Within rev-vdW-DF2//r2SCAN+rVV10, acetylacetone (enol) adsorbed on uncovered cubic TaN(100) in a distorted form (1.54 nm² periodic slab model) (remark: not checked against measurements; a structure isn't fully relaxed; its electronic state is in doubt; the ideal slab's distortion is peculiar to this cell) is found to have an adsorption energy of the intact molecule, negative when bound of -3.02 eV.

The reaction [C4H9S]* + Ru(EtCp)(NC4H4) → EtCp* + [C4H9S]Ru(NC4H4) (Ru(EtCp)(NC4H4) = (ethylcyclopentadienyl)(pyrrolyl)ruthenium) at a full inhibitor layer of butanethiol (bound by BuSH → C4H9S* + ½ H2; 5.6 per nm²) on bare TiN(100) (1.78 nm² cell, gas at 10 Pa) was studied in transition-state theory on rev-vdW-DF2//r2SCAN+rVV10 (remark: not checked against measurements; from a constrained structure, not a true saddle; its electronic state is in doubt; the reference layer relaxed to a lower form; with estimated vibrations), where its log10[k(250 °C)/s⁻¹] for the adsorbed precursor state reacting equals -70.4.

The reaction N-H* + Hf(NEtMe)4 → N-Hf(NEtMe)3* + HNEtMe (Hf(NEtMe)4 = tetrakis(ethylmethylamido)hafnium) on α-cristobalite SiO2(101) with 4.9 NH2 per nm² (1.63 nm² cell) was studied in r2SCAN+rVV10 (remark: this method missed its lab check on barriers; the slab has a lower form; the surface is metastable, as it has a lower form), where its transition-state energy relative to the adsorbed state equals 0.40 eV and its apparent barrier (transition state vs. separated reactants) equals -0.52 eV.

Within r2SCAN+rVV10, the reaction [C6H5N]H* + MoO2Cl2 → [C6H5N]MoO2Cl* + HCl at a full inhibitor layer of aniline (bound by aniline → C6H6N* + H*; 1.7 per nm²), less one molecule per cell, on bare amorphous HfO$_{2}$ substrate (1.19 nm² periodic slab model) (remark: not checked against measurements; one patch of a glass that a learned potential made; the reference layer relaxed to a lower form) is found to have an overall reaction energy, separated reactants to separated products of -0.85 eV.

Within HSE06-D3(BJ)//r2SCAN+rVV10, dicarbonyl(methylcyclopentadienyl)(nitrosyl)molybdenum adsorbed on non-crystalline Ta$_{2}$O$_{5}$ with 4.7 surface OH groups per square nanometer (1.27 nm² periodic slab model) (remark: not checked against measurements; one patch of a glass that a learned potential made; the slab has a lower form) is found to have an adsorption energy of the intact molecule, negative when bound of -1.53 eV.

Within optB88-vdW//r2SCAN+rVV10, an inhibitor layer of butanethiol (bound by BuSH → C4H9S* + ½ H2) on clean W(110) (1.48 nm² periodic slab model) (remark: r2SCAN+rVV10 missed its lab check on layers' densities and losses) is found to have a reaction energy per additional molecule on increasing the coverage from 0 to 0.7 nm⁻² of -2.55 eV.

The reaction [C6H5N]H* + Ru(EtCp)2 → [C6H5N]Ru(EtCp)* + EtCpH (Ru(EtCp)2 = bis(ethylcyclopentadienyl)ruthenium) at a full inhibitor layer of aniline (bound by aniline → C6H6N* + H*; 2.7 per nm²), less one molecule per cell, on bare NiSi(010) surface, indexed in Pnma with b as the shortest axis (1.13 nm² periodic slab model) was studied in rev-vdW-DF2//r2SCAN+rVV10 (remark: not checked against measurements; from a constrained structure, not a true saddle; the slab has a lower form), where its apparent barrier (transition state vs. separated reactants) equals 2.90 eV.

Within r2SCAN+rVV10, MoOF4 adsorbed on a full inhibitor layer of acetic acid (bound by AcOH → C2H3O* + O* + ½ H2; 3.9 per nm²) on bare Mo(110) (1.54 nm² cell) is found to have a shortest distance from the molecule's O to the surface's Mo of 2.11 Å, a closest approach of the molecule's Mo to any inhibitor O atom of 2.09 Å, a h(Mo) of the precursor above the uppermost heavy atom of the unperturbed layer of -0.2 Å and a total Bader charge of the adsorbed molecule of -1.06 e.

Within transition-state theory on rev-vdW-DF2//r2SCAN+rVV10, the reaction Mo(NMe2)3* + H2 → MoH(NMe2)2* + HNMe2 on β-Si3N4(0001) with 6.0 OH and 6.0 NH per nm², carrying the product of O-H* + Mo(NMe2)4 → O-Mo(NMe2)3* + HNMe2 (1.50 nm² periodic slab, gas held at 10 Pa) (remark: not checked against measurements; the precursor's own reaction is doubtful; the slab has a lower form) is found to have a log10 of the back-reaction rate constant in s⁻¹ at 250 °C of 8.3 and a log10 of the probability of reaction per gas-surface collision at 250 °C of -13.6.

The reaction C8H11O3Si* + H* → C8H12O3Si at a full inhibitor layer of trimethoxy(phenyl)silane (bound by SiPh(OMe)3 + H* → SiC8H11O2* + CH4O; 1.8 per nm²) on non-crystalline Al$_{2}$O$_{3}$ with 7.2 surface OH groups per square nanometer (1.11 nm² periodic slab model) was studied in r2SCAN+rVV10 (remark: one patch of a glass that a learned potential made; the slab has a lower form), where its q$_{B}$(reacting Al, TS) from Bader charge analysis equals 2.59 e and its q$_{B}$(reacting H, TS) from Bader charge analysis equals 0.64 e.

The reaction [C2H4S2]H* + HfCl4 → [C2H4S2]HfCl3* + HCl at a full inhibitor layer of 1,2-ethanedithiol (bound by ethanedithiol → C2H5S2* + ½ H2; 6.1 per nm²) on clean Cu(111) (1.48 nm² periodic slab model) was studied in r2SCAN+rVV10 (remark: an unconfirmed saddle), where its reacting H–Cl bond distance at the saddle point equals 1.36 Å, its reacting Hf–S bond distance at the saddle point equals 2.52 Å, its reacting S–H bond distance at the saddle point equals 1.99 Å and its reacting Hf–Cl bond distance at the saddle point equals 3.09 Å.

Bis(ethylcyclopentadienyl)ruthenium adsorbed on a full inhibitor layer of (tert-butyl)(dimethylamino)dimethylsilane (bound by SiMe2(tBu)(NMe2) → SiC8H20N* + ½ H2; 1.9 per nm²) on clean Ru(0001) (1.57 nm² periodic slab, gas held at 10 Pa) was studied in transition-state theory on rev-vdW-DF2//r2SCAN+rVV10 (remark: not checked against measurements; with estimated vibrations), where its log10 of the equilibrium fractional coverage by the intact molecule at 250 °C, ignoring reactions equals -8.0.

Within transition-state theory on rev-vdW-DF2//r2SCAN+rVV10, the reaction C5H7O2* + H2O → Hacac + OH* at a full inhibitor layer of acetylacetone (enol) (bound by Hacac → C5H7O2* + H*; 2.6 per nm²) on bare (001) face of TiSi$_{2}$ in the C54 structure (Strukturbericht notation) (1.57 nm² periodic slab, gas held at 10 Pa) (remark: r2SCAN+rVV10 missed its lab check on layers' densities and losses; includes a rearrangement of the surface; the slab has a lower form) is found to have an Arrhenius activation energy at 250 °C, relative to the adsorbed state of 0.57 eV and a log10[k(250 °C)/s⁻¹] for the adsorbed precursor state reacting of 8.5.

Within transition-state theory on optB88-vdW//r2SCAN+rVV10, the reaction Si-H* + HfCp(NMe2)3 → Si-Hf(NMe2)3* + CpH (HfCp(NMe2)3 = (cyclopentadienyl)tris(dimethylamido)hafnium) on Si(110):H with one Si–H bond per top-layer atom (1.25 nm² periodic slab, gas held at 10 Pa) (remark: r2SCAN+rVV10 missed its lab check on sticking probabilities; with estimated vibrations) is found to have a log10[k(250 °C)/s⁻¹] for the adsorbed precursor state reacting of -9.1.